Simulation summary

InGaZnO4 in the amorphous state, O atom (neighbours Ga at 1.79 Å (which has 4 O), Zn at 1.93 Å (4 O), Zn at 1.94 Å (4 O)), non-defective cell, melt-quench realization 8, spectrum broadened by 1 eV, photon energies calibrated using the experimental ZnO peak by r2SCAN with a full core hole (remark: not checked against measurements; a learned potential made the glass) → σ_peak (O K-edge absorption, 1st of 2 peaks) 1.02 Mb, O K-edge absorption cross section at the 2nd of 2 peaks 0.38 Mb